First-principles data

| Crystal | Symmetry | Case | Method | Remark | Result |
|---|---|---|---|---|---|
| InGaZnO₄ | No. 10 | Si substituting for Ga (Si_Ga), Ga and Zn ordered in rows, charge +1, Cs symmetry, local vibrational mode: the 3rd highest of 4, mainly a stretch of O-Si | r2SCAN meta-GGA | its lab check passed, but had no case like this | harmonic wavenumber 810 cm⁻¹; wavenumber ν̃ in the harmonic approximation (Si-30 replacing Si-28 on the defect's Si site) 808 cm⁻¹ |
| dissociation of Al(N(CH₃)₂)F* into Al(N(CH₃)₂)* and F* on Al/Ni-terminated NiAl(110) | - | - | r2SCAN+rVV10//rev-vdW-DF2 | this method puts whole depositions too far uphill | reaction energy at infinite separation of the adsorbed species 1.24 eV |
| 5-atom Ir cluster on the bare TaC(100) surface | - | most stable cluster geometry obtained, surface reaction not included | DFT (PBEsol) | the same calculation in r2SCAN+rVV10 missed its lab check; a larger cell may hold a lower, longer shape | cluster binding energy per atom vs. separated adatoms on the surface (positive = bound) 0.84 eV; adatom detachment energy (one atom, final state an isolated adatom) 1.09 eV; formation energy per atom with respect to bulk metal 1.07 eV; energy released per atom on forming the adsorbed cluster from free gas-phase atoms (positive if exothermic) 7.30 eV; E_frag (3 + 2 atoms, fragments adsorbed) 0.87 eV |
| the reaction Ni(CH2CHCH2)Cp(g) + 5 Al(CH3)3(g) → NiAl3(s) + 2 AlCp(g) + 13/2 C2H2(g) + 16 H2(g) | - | - | rev-vdW-DF2 | this method missed its lab check, putting depositions too far uphill | ZPE-uncorrected reaction energy (electronic energies only) 21.20 eV; Gibbs reaction energy at 200 °C, all gases at 1 bar each 8.43 eV; Gibbs reaction energy at 300 °C, all gases at 1 bar each 6.39 eV; Gibbs reaction energy at 400 °C, all gases at 1 bar each 4.32 eV |
| Si-I | - | complex formed by C on a lattice site and Bi on a lattice site (C_Si–Bi_Si), charge state -1 | r2SCAN meta-GGA | such values missed their lab check; one k-point can split like atoms by about 0.3 eV; the frozen core may make Si's shifts 10 to 20% too large | Si 2p binding energy shift relative to defect-free bulk in the initial-state approximation (single atom 4.4 Å from the defect centre) -0.39 eV; initial-state Si 2p core-level shift (CLS) in binding energy vs. pristine bulk, mean over 2 atoms 4.5 Å from the defect centre -0.41 eV; initial-state Si 2p core-level shift (CLS) in binding energy vs. pristine bulk, mean over 3 atoms 5.2 Å from the defect centre -0.29 eV |
| amorphous In-Ga-Zn oxide (In:Ga:Zn = 2:1:1) | - | O atom (bonded to 2 In and 1 Zn at 1.92 to 2.13 Å), defect-free, quenched sample 2 | r2SCAN with semicore states | such values missed their lab check; a learned potential made the glass | C_Q(¹⁷O) 6.20 MHz |
| GaAs | No. 216 | Ge substituting for Ga at an intrinsic stacking fault (ISF) on (111), charge state +1 | r2SCAN (VASP) | - | QTAIM charge of Ge in the site adjacent to the fault plane 0.5 e; distance from Ge on the site closest to the fault plane to its nearest As neighbor 2.460 angstrom; off-center displacement of Ge at the site closest to the fault plane 0.00 angstrom; net atomic charge of Ge from Bader analysis, far from the fault 0.5 e; minimum Ge–As distance far from the fault plane 2.460 angstrom; distance of the Ge atom from its ideal site in the bulk-like region far from the fault 0.01 angstrom |
| CF adsorbed on hydroxylated monoclinic HfO2(-111), with 2.3 terminal OH and 2.3 bridging OH per nm² | - | coverage 0.76 per nm², intact | RPBE-D3//r2SCAN+rVV10 | not checked against measurements; at best metastable, as a reacted form is lower in r2SCAN+rVV10 | Ead (negative values indicate attraction to the surface) -1.95 eV |